Computed values

r2SCAN+U+rVV10 gives monoclinic Rb3Mo2HBr8 [Cm] a largest atom-resolved magnetic moment of 1.39 μ_B and a J_s of 0.00 T. r2SCAN+rVV10 gives trigonal MnCl [P-3m1] a largest atom-resolved magnetic moment of 4.20 μ_B, a J_s of 0.00 T and an energy change from FM to the most stable non-FM ordering of -206.6 meV per magnetic atom. DFT (PBE) gives rhombohedral V7B6S6 [R-3] a largest atom-resolved magnetic moment of 1.57 μ_B, a J_s of 0.10 T, a spin polarization ratio at the Fermi energy (absolute value) of 31 % and an energy change from FM to the most stable non-FM ordering of 9 meV per magnetic atom. r2SCAN meta-GGA gives cubic La3Tl [Pm-3m] (remark: the magnetic order is undecided) a largest atom-resolved magnetic moment of 0.23 μ_B, a J_s of 0.09 T, a spin polarization ratio at the Fermi energy (absolute value) of 17 % and an energy change from FM to the most stable non-FM ordering of 3 meV per magnetic atom. r2SCAN meta-GGA predicts that trigonal BiCoIrO6 [P312] has a largest atom-resolved magnetic moment of 0.86 μ_B, a J_s of 0.00 T and an energy change from FM to the most stable non-FM ordering of -47 meV per magnetic atom. r2SCAN+rVV10 predicts that tetragonal Ag2FeGaS4 [I-4] has a largest atom-resolved magnetic moment of 3.56 μ_B, a J_s of 0.00 T and an energy change from FM to the most stable non-FM ordering of -58 meV per magnetic atom. r2SCAN+rVV10 predicts that monoclinic Mn3Cl8 [C2/m] has a largest atom-resolved magnetic moment of 4.37 μ_B, a J_s of 0.00 T and an energy change from FM to the most stable non-FM ordering of -9 meV per magnetic atom. r2SCAN meta-GGA gives triclinic Na6Fe4O9 [P-1] a largest atom-resolved magnetic moment of 3.51 μ_B, a J_s of 0.00 T and an energy change from FM to the most stable non-FM ordering of -302 meV per magnetic atom. r2SCAN meta-GGA predicts that WMn [Pm-3m] has a largest atom-resolved magnetic moment of 2.24 μ_B, a J_s of 0.56 T, a spin polarization ratio at the Fermi energy (absolute value) of 63 % and an energy change from FM to the most stable non-FM ordering of 19 meV per magnetic atom. r2SCAN meta-GGA gives Na2Co2Si2O7 [C2] a largest atom-resolved magnetic moment of 2.43 μ_B, a J_s of 0.00 T and an energy change from FM to the most stable non-FM ordering of -10.8 meV per magnetic atom. r2SCAN+U predicts that monoclinic Tl2NiMnO6 [P21/c] has a largest atom-resolved magnetic moment of 2.77 μ_B, a J_s of 0.53 T and an energy change from FM to the most stable non-FM ordering of 14 meV per magnetic atom. r2SCAN+U predicts that monoclinic Be2MnO3 [Cc] has a largest atom-resolved magnetic moment of 4.08 μ_B, a J_s of 0.00 T and an energy change from FM to the most stable non-FM ordering of -37 meV per magnetic atom. DFT (PBE) gives MnS2 [P-4m2] a largest atom-resolved magnetic moment of 1.33 μ_B, a J_s of 0.00 T, a spin polarization ratio at the Fermi energy (absolute value) of 0.0 % and an energy change from FM to the most stable non-FM ordering of -77.1 meV per magnetic atom. As measured, MnS2 (Pa-3) has an ordered moment of 5 μB (for Mn, 4.2 K). r2SCAN+U gives monoclinic Li4CoPtO6 [C2] (remark: the magnetic order is undecided) a largest atom-resolved magnetic moment of 1.11 μ_B, a J_s of 0.11 T and an energy change from FM to the most stable non-FM ordering of 0.0 meV per magnetic atom. r2SCAN+U+rVV10 predicts that monoclinic Fe(OH)3·H2O [Cc] has a largest atom-resolved magnetic moment of 4.00 μ_B, a J_s of 0.00 T and an energy change from FM to the most stable non-FM ordering of -119 meV per magnetic atom. r2SCAN+U gives tetragonal KCrOCl4 [I4] a largest atom-resolved magnetic moment of 0.84 μ_B, a J_s of 0.06 T and an energy change from FM to the most stable non-FM ordering of 0.0 meV per magnetic atom. r2SCAN meta-GGA gives rhombohedral KMg2Fe3S7 [R3m] a largest atom-resolved magnetic moment of 3.53 μ_B, a J_s of 0.00 T and an energy change from FM to the most stable non-FM ordering of -266 meV per magnetic atom. r2SCAN+rVV10 gives monoclinic KMnO2 [C2/m] a largest atom-resolved magnetic moment of 3.22 μ_B, a J_s of 0.00 T and an energy change from FM to the most stable non-FM ordering of -67 meV per magnetic atom. r2SCAN+U predicts that tetragonal MnReF6 [I4/m] has a largest atom-resolved magnetic moment of 4.25 μ_B and a J_s of 0.18 T. DFT (PBE) predicts that orthorhombic Eu2Rh2Ge [Immm] has a largest atom-resolved magnetic moment of 6.66 μ_B, a J_s of 1.46 T, a spin polarization ratio at the Fermi energy (absolute value) of 52 % and an energy change from FM to the most stable non-FM ordering of 9 meV per magnetic atom. HSE06+D3 gives monoclinic IrOF4 [C2/c] a largest atom-resolved magnetic moment of 1.15 μ_B, a J_s of 0.00 T and an energy change from FM to the most stable non-FM ordering of -198 meV per magnetic atom. r2SCAN+U gives Ba2NiUO6 [Fm-3m] (remark: the magnetic order is undecided) a largest atom-resolved magnetic moment of 1.69 μ_B, a J_s of 0.16 T and an energy change from FM to the most stable non-FM ordering of 0.0 meV per magnetic atom. DFT (PBE) predicts that hexagonal Sc2Tl [P63/mmc] has a largest atom-resolved magnetic moment of 0.35 μ_B, a J_s of 0.13 T, a spin polarization ratio at the Fermi energy (absolute value) of 62 % and an energy change from FM to the most stable non-FM ordering of 5.1 meV per magnetic atom. r2SCAN meta-GGA predicts that orthorhombic Yb2Pt3 [Cmce] has a largest atom-resolved magnetic moment of 0.31 μ_B, a J_s of 0.00 T, a spin polarization ratio at the Fermi energy (absolute value) of 0.0 % and an energy change from FM to the most stable non-FM ordering of -1 meV per magnetic atom. r2SCAN+rVV10 predicts that hexagonal K3VCl5 [P63/mcm] has a largest atom-resolved magnetic moment of 2.48 μ_B, a J_s of 0.00 T and an energy change from FM to the most stable non-FM ordering of -35 meV per magnetic atom. r2SCAN meta-GGA predicts that rhombohedral KCo3CrS5 [R3m] has a largest atom-resolved magnetic moment of 2.77 μ_B and a J_s of 0.00 T. r2SCAN+rVV10 predicts that hexagonal TaSeS [P63mc] has a largest atom-resolved magnetic moment of 0.33 μ_B, a J_s of 0.00 T and an energy change from FM to the most stable non-FM ordering of -27 meV per magnetic atom. DFT (PBE) gives EuRe4Si2 [Cmmm] a largest atom-resolved magnetic moment of 6.54 μ_B, a J_s of 0.00 T, a spin polarization ratio at the Fermi energy (absolute value) of 0.0 % and an energy change from FM to the most stable non-FM ordering of -20 meV per magnetic atom. r2SCAN+rVV10 predicts that monoclinic Cs3FeSe3 [C2/m] has a largest atom-resolved magnetic moment of 3.56 μ_B, a J_s of 0.00 T and an energy change from FM to the most stable non-FM ordering of -152 meV per magnetic atom. r2SCAN+U gives monoclinic AgMnF5 [C2/c] a largest atom-resolved magnetic moment of 2.92 μ_B, a J_s of 0.36 T, a spin polarization ratio at the Fermi energy (absolute value) of 100 % and an energy change from FM to the most stable non-FM ordering of 29 meV per magnetic atom. r2SCAN meta-GGA predicts that hexagonal U3Co9Ge2B4 [P6/mmm] has a largest atom-resolved magnetic moment of 2.26 μ_B, a J_s of 0.36 T, a spin polarization ratio at the Fermi energy (absolute value) of 38 % and an energy change from FM to the most stable non-FM ordering of 4 meV per magnetic atom. r2SCAN meta-GGA predicts that cubic SrMoO3 has a largest atom-resolved magnetic moment of 0.78 μ_B, a J_s of 0.00 T and a spin polarization ratio at the Fermi energy (absolute value) of 0.0 %.